r2SCAN with hybrid band edges run on Ta0.6Si0.4O2.3/4H-SiC interface (remark: a learned potential made the glass) finished: valence-edge offset (barrier for holes from 4H-SiC into Ta0.6Si0.4O2.3) = 2.39 eV
r2SCAN with hybrid band edges run on Si0.3Ti0.7O2/GaN interface (remark: a learned potential made the glass) finished: valence-edge offset (barrier for holes from GaN into Si0.3Ti0.7O2) = 1.48 eV
r2SCAN with HSE06 band edges run on Bi3Ga on amorphous SiO2 (remark: a learned potential made the glass; doubtful) finished: φ_Bp = 5.11 eV
r2SCAN with HSE06 band edges run on film of Bi3Ir on HfO2 (remark: a learned potential made the glass; doubtful) finished: φ_Bp = 3.52 eV
r2SCAN+rVV10 with HSE06 band edges run on orthorhombic ZrSi(001)/rhombohedral Ge4As2Te7(0001) interface (remark: this method failed a lab check: a barrier's change between two metals on one substrate) finished: φ_Bp = 0.0938 eV
r2SCAN+rVV10 with HSE06 band edges run on P213 CoSi(100) on Pnma BiF3(010) (remark: this method failed a lab check: a barrier's change between two metals on one substrate) finished: φ_Bp = 4.20 eV
r2SCAN with HSE06 band edges run on film of LaW on HfO2 (remark: a learned potential made the glass; doubtful) finished: φ_Bp = 4.52 eV
r2SCAN with HSE06 band edges run on film of AlCa on HfO2 (remark: a learned potential made the glass; doubtful) finished: φ_Bp = 4.70 eV
r2SCAN with HSE06 band edges run on film of Fe3Ca on ZrO2 (remark: a learned potential made the glass; doubtful) finished: φ_Bp = 4.38 eV
r2SCAN with hybrid band edges run on Sm0.7Zn0.3O1.35/4H-SiC interface (remark: a learned potential made the glass; 4f levels left out) finished: valence-edge offset (barrier for holes from 4H-SiC into Sm0.7Zn0.3O1.35) = 2.39 eV
r2SCAN with HSE06 band edges run on film of Ba3Ag on HfO2 (remark: a learned potential made the glass; doubtful) finished: φ_Bp = 4.61 eV
r2SCAN with hybrid band edges run on Zn0.6B0.4O1.2/GaN interface (remark: a learned potential made the glass) finished: valence-edge offset (barrier for holes from GaN into Zn0.6B0.4O1.2) = 1.32 eV
r2SCAN with HSE06 band edges run on Hf on amorphous HfSiO4 (remark: a learned potential made the glass; doubtful) finished: φ_Bp = 4.94 eV
r2SCAN with HSE06 band edges run on film of Fe3Tc on Al2O3 (remark: a learned potential made the glass; doubtful) finished: φ_Bp = 4.04 eV
r2SCAN with HSE06 band edges run on film of Nb3W on ZrO2 (remark: a learned potential made the glass; doubtful) finished: φ_Bp = 3.97 eV
r2SCAN with HSE06 band edges run on Al3Zn on amorphous Al2O3 (remark: a learned potential made the glass; doubtful) finished: φ_Bp = 4.72 eV